Calculated properties

According to rev-vdW-DF2 on r2SCAN+rVV10 geometries, one He atom in a-SiN:H with 20 at.% H (Si44N62H26 model) (bottleneck in one glass cell, ring composition 10 Si + 10 N, center-to-nearest-atom distance 1.69 Å in the unperturbed host, shortest contact r(He···H) = 1.94 Å) (remark: not checked against measurements; the glass is a bond-switching model) has a barrier to permeation (highest point of the easiest path through the glass, relative to the free gas) of 0.39 eV and a barrier to diffusion (highest point of the easiest path through the glass, relative to the lowest site) of 0.45 eV.

According to r2SCAN on r2SCAN+rVV10 geometries, one He atom in amorphous SiC:H dielectric whose H atomic fraction is 42% (represented by Si40C44H60) (remark: not checked against measurements; the glass is a bond-switching model) has a barrier to permeation (highest point of the easiest path through the glass, relative to the free gas, median over 5 cells) of 0.62 eV and a barrier to diffusion (highest point of the easiest path through the glass, relative to the lowest site, median over 5 cells) of 0.59 eV.

At the r2SCAN+rVV10 level, one Kr atom in porous organosilicate glass (SiCOH) with two methyl groups to three Si (modelled as Si27C18O45H54) (at one cell's bottleneck, centred 2.64 Å from the nearest atom of the undisturbed glass, closest contact Kr to H 2.87 Å) (remark: not checked against measurements; the glass is a bond-switching model; a lower path may be missing; the top is approximate, as no saddle converged) shows a barrier to permeation (highest point of the easiest path through the glass, relative to the free gas) of -0.11 eV, a barrier to diffusion (highest point of the easiest path through the glass, relative to the lowest site) of 0.11 eV and a zero-point correction to the barrier to permeation of 0.01 eV.

According to r2SCAN+rVV10, one triplet O2 molecule in a-SiCN:H with 39 at.% H (modeled as Si36N22C28H54) (at the limiting aperture of a single model cell, centered 2.04 Å from the closest atom of the undeformed glass, with a nearest contact of 2.20 Å from diffusant O to network H) (remark: not checked against measurements; the glass is a bond-switching model; the search can miss sites where the gas takes an electron or reacts) has a barrier to permeation (highest point of the easiest path through the glass, relative to the free gas) of 0.20 eV, a barrier to diffusion (highest point of the easiest path through the glass, relative to the lowest site) of 0.43 eV and a zero-point correction to the barrier to permeation of 0.03 eV.

At the rev-vdW-DF2 on r2SCAN+rVV10 geometries level, one CH4 molecule in phosphosilicate glass with one P to eight Si (modelled as Si32P4O74) (remark: not checked against measurements; the glass is a bond-switching model; in some cells the gas only turns or shifts at the saddle, or counted from a lower form of the glass, or one of the path's saddles is unconfirmed, so the barrier may be too low) shows a barrier to permeation (highest point of the easiest path through the glass, relative to the free gas, median over 5 cells) of 1.37 eV and a barrier to diffusion (highest point of the easiest path through the glass, relative to the lowest site, median over 5 cells) of 1.63 eV.

At the PBE0-D3(BJ) on r2SCAN+rVV10 geometries level, one CH4 molecule in amorphous SiO2 (densified) (at the bottleneck of one simulation cell, within a ring of 9 Si and 9 O, centered 2.17 Å from the nearest atom of the unperturbed glass, shortest contact H···O 2.05 Å) (remark: not checked against measurements; the glass is a bond-switching model) shows a barrier to permeation (highest point of the easiest path through the glass, relative to the free gas) of 2.60 eV and a barrier to diffusion (highest point of the easiest path through the glass, relative to the lowest site) of 2.44 eV.

According to PBE0-D3(BJ) on r2SCAN+rVV10 geometries, one Ar atom in non-crystalline TiO2 (remark: not checked against measurements; a learned potential made the glass; in some cells the gas only turns or shifts at the saddle, or the barrier is only a lower bound for its path, or a lower path may be missing, or what the saddle joins is unconfirmed, or the top is approximate, as no saddle converged) has a barrier to permeation (highest point of the easiest path through the glass, relative to the free gas, median over 5 cells) of 4.08 eV and a barrier to diffusion (highest point of the easiest path through the glass, relative to the lowest site, median over 5 cells) of 3.35 eV.

At the r2SCAN+rVV10 level, one Kr atom in BPSG oxide with atomic ratios B/Si = 3/14 and P/Si = 2/14 (simulation cell Si28B6P4O75) (at the bottleneck of one simulation cell, in a ring of 5 Si, 1 B, 1 P and 7 O atoms, centered 2.05 Å from the nearest atom of the unperturbed glass, shortest contact Kr–O 2.66 Å) (remark: not checked against measurements; the glass is a bond-switching model) shows a barrier to permeation (highest point of the easiest path through the glass, relative to the free gas) of 1.53 eV, a barrier to diffusion (highest point of the easiest path through the glass, relative to the lowest site) of 1.69 eV and a zero-point correction to the barrier to permeation of 0.02 eV.

According to r2SCAN on r2SCAN+rVV10 geometries, one CO2 molecule in a-C:H (36 at.% H, C96H54) (at the bottleneck of a single glass model, 17-ring of C atoms, centered 1.46 Å from the nearest atom of the undeformed glass, closest gas–glass pair O–H at 1.98 Å) (remark: not checked against measurements; the glass is a bond-switching model; for the intact gas, which may also react with the glass) has a barrier to permeation (highest point of the easiest path through the glass, relative to the free gas) of 2.25 eV and a barrier to diffusion (highest point of the easiest path through the glass, relative to the lowest site) of 2.16 eV.

According to r2SCAN on r2SCAN+rVV10 geometries, one NH3 molecule in a-SiBCN containing 8 at.% H (Si28B24N54C8H10 cell) (at the bottleneck of one simulation cell, in a ring of 3 Si, 4 B, 1 C and 6 N atoms, centered 1.67 Å from the nearest atom of the unperturbed glass, shortest contact H–N 1.84 Å) (remark: not checked against measurements; the glass is a bond-switching model; for the intact gas, which may also react with the glass; a lower path may be missing) has a barrier to permeation (highest point of the easiest path through the glass, relative to the free gas) of 1.86 eV and a barrier to diffusion (highest point of the easiest path through the glass, relative to the lowest site) of 2.63 eV.

According to PBE0-D3(BJ) on r2SCAN+rVV10 geometries, one N2 molecule in non-crystalline HfO2 (at the limiting aperture of a single model cell, centered 1.59 Å from the closest atom of the undeformed glass, with a nearest contact of 2.22 Å from diffusant N to network Hf) (remark: not checked against measurements; a learned potential made the glass; bonds of the glass change; for the intact gas, which may also react with the glass; the gas only turns or shifts at the saddle; a lower path may be missing) has a barrier to permeation (highest point of the easiest path through the glass, relative to the free gas) of 4.80 eV and a barrier to diffusion (highest point of the easiest path through the glass, relative to the lowest site) of 3.33 eV.

At the r2SCAN on r2SCAN+rVV10 geometries level, one Ar atom in non-crystalline Al2O3 (in a ring of 6 Al and 6 O atoms at the bottleneck of a single cell, with a closest contact of 2.45 Å (Ar–Al), centered 1.42 Å from the nearest atom in the unperturbed amorphous structure) (remark: not checked against measurements; a learned potential made the glass; bonds of the glass change) shows a barrier to permeation (highest point of the easiest path through the glass, relative to the free gas) of 4.83 eV.

According to rev-vdW-DF2 on r2SCAN+rVV10 geometries, one He atom in non-crystalline ZrSiO4 (bottleneck of one cell, ring = 3 Zr + 4 Si + 7 O, d(bottleneck center–nearest atom) = 1.59 Å in the unperturbed host, guest–host d_min = 2.08 Å for He···O) (remark: the same calculation in r2SCAN+rVV10 missed its lab check on average over such films; a learned potential made the glass) has a barrier to permeation (highest point of the easiest path through the glass, relative to the free gas) of 0.98 eV and a barrier to diffusion (highest point of the easiest path through the glass, relative to the lowest site) of 1.03 eV.

According to PBE0-D3(BJ) on r2SCAN+rVV10 geometries, one Ar atom in amorphous organosilicate dielectric (SiCOH) with a CH2 bridge fraction of 0.25 (model composition Si32C16O48H32) (at the limiting constriction of one cell, ringed by 11 Si, 3 C and 8 O atoms, centre 0.89 Å from the nearest atom of the unperturbed matrix, nearest contact Ar–H at 2.37 Å) (remark: not checked against measurements; the glass is a bond-switching model) has a barrier to permeation (highest point of the easiest path through the glass, relative to the free gas) of 1.19 eV and a barrier to diffusion (highest point of the easiest path through the glass, relative to the lowest site) of 1.42 eV.

At the rev-vdW-DF2 on r2SCAN+rVV10 geometries level, one H2O molecule in a-SiCN:H with 21 at.% H (modeled as Si46N32C26H28) (at the bottleneck of a single glass model, ring made of 11 Si, 5 C and 6 N, centered 1.71 Å from the nearest atom of the undeformed glass, closest gas–glass pair H–H at 1.60 Å) (remark: not checked against measurements; the glass is a bond-switching model; for the intact gas, which may also react with the glass) shows a barrier to permeation (highest point of the easiest path through the glass, relative to the free gas) of 0.08 eV and a barrier to diffusion (highest point of the easiest path through the glass, relative to the lowest site) of 1.09 eV.

At the rev-vdW-DF2 on r2SCAN+rVV10 geometries level, one H2 molecule in amorphous Si4O5N2 (at one cell's bottleneck, in a ring of 7 Si, 1 N and 6 O atoms, centred 1.79 Å from the nearest atom of the undisturbed glass, closest contact H to O 2.20 Å) (remark: not checked against measurements; a learned potential made the glass) shows a barrier to permeation (highest point of the easiest path through the glass, relative to the free gas) of 0.96 eV and a barrier to diffusion (highest point of the easiest path through the glass, relative to the lowest site) of 1.07 eV.

At the r2SCAN+rVV10 level, one Ne atom in a-SiOCN containing 11 at.% H (Si40O40N18C10H14 cell) (remark: not checked against measurements; the glass is a bond-switching model; in some cells the top is approximate, as no saddle converged) shows a barrier to permeation (highest point of the easiest path through the glass, relative to the free gas, median over 5 cells) of 0.28 eV, a barrier to permeation with zero-point energy (highest point of the easiest path through the glass, relative to the free gas, median over 5 cells) of 0.31 eV, a barrier to diffusion (highest point of the easiest path through the glass, relative to the lowest site, median over 5 cells) of 0.43 eV and a barrier to diffusion with zero-point energy (highest point of the easiest path through the glass, relative to the lowest site, median over 5 cells) of 0.44 eV.

According to r2SCAN on r2SCAN+rVV10 geometries, one He atom in amorphous InGaZnO4 (remark: not checked against measurements; a learned potential made the glass; in some cells the energy may include a settling of the glass) has a barrier to permeation (highest point of the easiest path through the glass, relative to the free gas, median over 5 cells) of 1.63 eV and a barrier to diffusion (highest point of the easiest path through the glass, relative to the lowest site, median over 5 cells) of 1.32 eV.

At the r2SCAN on r2SCAN+rVV10 geometries level, one NO molecule in fluorosilicate glass (SiOF) with 7% F (modelled as Si36F8O68) (at one cell's bottleneck, in a ring of 8 Si and 8 O atoms, centred 2.41 Å from the nearest atom of the undisturbed glass, closest contact N to O 2.66 Å) (remark: not checked against measurements; the glass is a bond-switching model; the search can miss sites where the gas takes an electron or reacts) shows a barrier to permeation (highest point of the easiest path through the glass, relative to the free gas) of 0.36 eV and a barrier to diffusion (highest point of the easiest path through the glass, relative to the lowest site) of 0.48 eV.

At the r2SCAN+rVV10 level, one Xe atom in SiO2 (amorphous, Si:OH = 6:1, model formula Si36O75H6) (bottleneck in one glass cell, ring composition 9 Si + 9 O, center-to-nearest-atom distance 0.57 Å in the unperturbed host, shortest contact r(Xe···H) = 2.67 Å) (remark: not checked against measurements; the glass is a bond-switching model) shows a barrier to permeation (highest point of the easiest path through the glass, relative to the free gas) of 2.97 eV, a barrier to diffusion (highest point of the easiest path through the glass, relative to the lowest site) of 3.27 eV and a zero-point correction to the barrier to permeation of 0.02 eV.

According to rev-vdW-DF2 on r2SCAN+rVV10 geometries, one CO molecule in H-free a-SiO_xC_y with 9 at.% C (cell composition Si42C10O64) (within a ring of 6 Si, 1 C and 5 O at a single cell's bottleneck, centred 1.78 Å from the nearest atom of the undeformed glass, tightest contact 2.30 Å from C to O) (remark: not checked against measurements; the glass is a bond-switching model; for the intact gas, which may also react with the glass) has a barrier to permeation (highest point of the easiest path through the glass, relative to the free gas) of 2.60 eV and a barrier to diffusion (highest point of the easiest path through the glass, relative to the lowest site) of 2.94 eV.

According to r2SCAN+rVV10, one H2 molecule in non-crystalline ZrO2 (at the bottleneck of one simulation cell, within a ring of 4 Zr and 4 O, centered 0.64 Å from the nearest atom of the unperturbed glass, shortest contact H···O 1.90 Å) (remark: not checked against measurements; a learned potential made the glass; bonds of the glass change; for the intact gas, which may also react with the glass) has a barrier to permeation (highest point of the easiest path through the glass, relative to the free gas) of 1.84 eV, a barrier to diffusion (highest point of the easiest path through the glass, relative to the lowest site) of 1.60 eV and a zero-point correction to the barrier to permeation of 0.20 eV.

At the PBE0-D3(BJ) on r2SCAN+rVV10 geometries level, one HF molecule in Si30C10O55H30 supercell representing OSG (SiCOH) with 1 terminal methyl per 3 Si (at the limiting aperture of a single model cell, centered 1.83 Å from the closest atom of the undeformed glass, with a nearest contact of 2.10 Å from diffusant F to network H) (remark: not checked against measurements; the glass is a bond-switching model; the gas only turns or shifts at the saddle; a lower path may be missing) shows a barrier to permeation (highest point of the easiest path through the glass, relative to the free gas) of -0.02 eV and a barrier to diffusion (highest point of the easiest path through the glass, relative to the lowest site) of 0.42 eV.

According to rev-vdW-DF2 on r2SCAN+rVV10 geometries, one HF molecule in sp²-bonded amorphous BN (remark: not checked against measurements; the glass is a bond-switching model; for the intact gas, which may also react with the glass; may be too low, as a cell with no path isn't counted; in some cells the gas reacts beyond the saddle) has a barrier to permeation (highest point of the easiest path through the glass, relative to the free gas, median over 2 cells) of 1.25 eV and a barrier to diffusion (highest point of the easiest path through the glass, relative to the lowest site, median over 2 cells) of 1.79 eV.